DFT results

Pd migration by the vacancy mechanism in Ni3Si (space group Pm-3m) (on Ni's site, paired with a vacancy of Ni) was studied in RPBE on r²SCAN geometries (remark: not checked against measurements), where its solute-vacancy binding energy (positive if they attract) equals 0.20 eV.
The reaction W(CO)6 → W(CO)5* + CO* (dissociative adsorption) on Ag(111) surface, no adsorbates or surface termination groups (surface cell area 1.15 nm²) was studied in rev-vdW-DF2//r²SCAN+rVV10 (remark: r2SCAN+rVV10 missed its lab check on barriers), where its activation barrier (from the adsorbed state) equals 1.04 eV, its transition-state energy (relative to the separated reactants) equals 0.77 eV, its reverse barrier equals 0.87 eV and its overall barrier (largest rise from any state to a later one) equals 1.04 eV.